1. Ni4Hf3 (R-3, rhombohedral): PBE ΔHf -0.49 eV atom⁻¹
2. AlCu4Co3 (P3m1, trigonal): PBE (remark: doubtful: it includes the strain energy of another functional's geometry) ΔHf 0.09 eV atom⁻¹
3. CrTa4Ge2Si (I4/mcm, tetragonal): PBE ΔHf -0.39 eV atom⁻¹
4. NiCoPd (P3m1): PBE ΔHf 0.07 eV atom⁻¹